First-principles data

| Compound | Symmetry | Case | Functional | Calculated bandgap energy [eV] | experiment |
|---|---|---|---|---|---|
| ScInAl2O6 | P-3m1 | (10-10)-oriented surface, film thickness 8.4 Å | GGA-PBEsol | 1.99 | - |
| Ga2AlSbAs2 | Imm2 | (010)-oriented surface, film thickness 8.3 Å | GGA-PBE | 0.82 | - |
| InN | - | (10-10)-oriented surface, film thickness 12.4 Å | HSE | 0.86 | bulk InN (wurtzite, P63mc): band gap = 0.7 eV (298 K, approximate) |
| BAlAsBi | R3m | - | MS2 | 0.53 | - |